| compound | space group | case | theory | result |
|---|---|---|---|---|
| LiCaBr3 | P21/m | - | HSE06 | calculated bandgap 5.97 eV |
| BaMg(BO₃)F | P-6 | - | HSE06 | formation energy from the elements -3.08 eV/atom |
| HgBeSe2 | P-4m2 | (210) surface | r2SCAN+rVV10 | E_surf 0.44 J/m2 |
| Hg2TeO5 | Pna21 | - | the study of doping limits (r2SCAN, against HSE06's band edges) | n-type doping limit below the conduction band minimum -0.87 eV; p-type doping limit relative to the valence band maximum 1.45 eV; min(n-type doping limit below CBM, p-type doping limit above VBM) -0.87 eV |